- MgBeF₄ (space group I4̄): HSE06 hybrid DFT net magnetization 0.00 Bohr magnetons per atom
- LiLuO₂ (space group P2/m): PBE0 net magnetization 0.00 Bohr magnetons per atom
- rubidium tetrafluoroaurate(III) (RbAuF₄) (space group I4/mcm): DFT (PBE) net magnetization 0.00 Bohr magnetons per atom
- LiGdO2 (space group Pnma): HSE06 hybrid DFT net magnetization 0.00 Bohr magnetons per atom
- La₂Cu₁₁Zn₆ (space group R3̄m): r2SCAN meta-GGA net magnetization 0.00 Bohr magnetons per atom
- CuNi(OH)₂F₂ (space group P2₁): r²SCAN+rVV10 net magnetization 0.00 Bohr magnetons per atom
- TlAu₃Se₂ (space group P3̄m1): r²SCAN+rVV10 net magnetization 0.00 Bohr magnetons per atom
- La₂Ni₅Os₂B₆ (space group C2/m): DFT (PBE) net magnetization 0.00 Bohr magnetons per atom